Task: estimate the rev-vdW-DF2 result for W(NtBu)2(NMe2)2 adsorbed on bare Ti(0001) (coverage 0.64 per nm², reacted: split into WC12H28N4 (on Ti) and 2 × H (on Ti), 2 C-H bonds opened) (remark: the same calculation in r2SCAN+rVV10 missed its lab check; other products may be lower).
Answer: adsorption energy with surface reaction, referenced to the gas-phase molecule (exothermic negative) -7.81 eV

Q: What does rev-vdW-DF2//r2SCAN+rVV10 give for the reaction O-H* + Sn(iPr)(NMe2)3 → O-Sn(iPr)(NMe2)2* + HNMe2 (first ligand exchange) on low-cristobalite SiO$_2$(101) carrying 4.9 single (Q³) SiOH groups per 100 Å² (simulation box cross-sectional area: 1.63 nm2) (remark: not checked against measurements; other bonds change too)?
A: The energy of reaction ΔE$_r$ (reactants and products both separated) is -1.48 eV, the reaction energy ΔE from non-interacting reactants to adsorbed products, desorption not included is -2.05 eV and the energy change on desorption of the product molecule (adsorbed → gas) is 0.57 eV.

Task: estimate the r2SCAN+rVV10 result for the etch step *RuO + *F → RuOF(g) (the Ru is an adatom, and takes F from the terrace) on Ru(10$\bar{1}$0) with 1.1×10¹⁴ F/cm² on its terrace (periodic surface cell, 0.92 nm² in area) (remark: not checked against measurements; r2SCAN+rVV10's magnetism here may be an artefact; the open-shell product is less sure; the product is barely a minimum).
Answer: energy of the desorbed gaseous product relative to its adsorbed state 5.62 eV

Task: estimate the HSE result for interstitial antimony (Sb$_{i}$) in zinc-blende gallium phosphide [No. 216] (most stable configuration on the diffusion path) (remark: a rival form or path lies close; not checked against measurements).
Answer: lowest principal elastic dipole moment at charge -1 and E$_F$ = E$_v$ (positive sign: defect expands the lattice) 15.6 eV, median eigenvalue of P$_{ij}$ for q = -1 and E$_F$ = E$_v$ (positive = lattice expansion) 18.5 eV and largest eigenvalue of the defect force-dipole tensor at charge -1, with the Fermi level at the valence band edge (positive when the defect expands the lattice) 26.4 eV

Task: estimate the RPBE//r2SCAN+rVV10 result for the reaction TiCl4 → TiCl3* + Cl* (dissociative adsorption) on clean (110) surface of GaAs (slab model with a 1.35 nm² lateral cell) (remark: r2SCAN+rVV10 missed its lab check on barriers).
Answer: activation barrier from the adsorbed state 0.07 eV, energy of the transition state above the separated reactants 0.49 eV, reverse reaction barrier 0.14 eV and energetic span of the reaction path (largest rise from any state to a later one) 0.49 eV

Q: What does r²SCAN give for In on Al's site near the interface of amorphous Al2O3 on amorphous InGaZnO4 (2.0 Å into the amorphous Al2O3 from interface 2, at a site bonded to 4 O, Fermi level at the VBM of amorphous InGaZnO4, against tetragonal In and fcc Al) (remark: one site in one model; not checked against measurements)?
A: The defect formation energy in charge state 0 is 4.84 eV.

Q: What does r²SCAN give for V_O defect in the interface region of a-La$_2$O$_3$ on a-HfO$_2$ (1.2 Å into the amorphous La2O3 from interface 1, total charge +1, reaction: H in the O vacancy → the vacancy + H on a nearby anion) (remark: one path at one site in one model; an end point may not be fully relaxed; may include a change elsewhere in the stack; not checked against measurements)?
A: The forward reaction barrier is 2.57 eV, the activation energy of the reverse reaction is 0.16 eV and the reaction energy, ΔE is 2.41 eV.

Q: What does HSE06 on r2SCAN geometries give for a Ga atom (bonded to 5 O at 1.90 to 1.93 Å) in gallium zinc oxide (amorphous, 5 Ga per 1 Zn) (defect-free, melt-quenched sample 5) (remark: such values missed their lab check; a learned potential made the glass)?
A: The ⁷¹Ga QCC (C_Q) is -15.1 MHz.

Q: What does PBEsol ΔSCF on r2SCAN geometries give for a barium–tin defect pair (Ba$_{Hf}$–Sn$_{Hf}$) in monoclinic hafnium oxide [No. 14] (charge -2, atom: Sn with 6 O at 1.95 to 2.17 Å, part of the defect) (remark: such values missed their lab check, which had only other elements)?
A: The Sn 3d XPS chemical shift vs. Sn on the Hf site (q = 0) is -0.46 eV.

Q: What does optB88-vdW//rev-vdW-DF2 give for the reaction SiH3CH3* → SiH2CH3* + H* on Si-terminated IrSi(011) (axes b < a < c) precovered with 8.9 CH3 per nm² (slab area 1.57 × 10⁻¹⁴ cm² per cell) (remark: the same calculation in rev-vdW-DF2 missed its lab check on clean surfaces' barriers; the layer rearranges into a lower form than its reference; the layer has a lower arrangement that the search missed; counts from the reactant's rearranged layer; the top may be too high, as its layer is in a higher form than the reactant's)?
A: The forward activation barrier from the adsorbed reactant is 2.27 eV.

Q: What does r2SCAN+rVV10 with PBEsol's Born charges and ε∞ give for Dy-doped anatase TiO$_2$ with 1 Dy on the Ti sublattice and 1 H at interstitial sites per 16 f.u. (lowest-energy arrangement found, stress-free, space group Pm, axes of the ideal anatase cell with a ≤ b, single domain at 0 K, clamped strain) (remark: this method missed its lab check; functionals disagree on whether it's polar)?
A: The average static dielectric constant is 44.9, the total (electronic + ionic) dielectric constant along a is 54.5, the static permittivity in the b direction is 52.9 and the static permittivity ε$_c$ is 27.1.

Task: estimate the HSE06 on r2SCAN geometries result for the recoil ejection of O from the surface of fluorinated α-Al$_2$O$_3$(0001) slab with 15.3 nm⁻² bridging F (recoil of an O lying 2.07 Å below the topmost atom (4 O-Al bonds to the surface) at 25° to the outward normal, random open azimuth, 1.37 nm² supercell at 0 K) (remark: not checked against measurements).
Answer: neutral O removal energy at frozen geometry 9.94 eV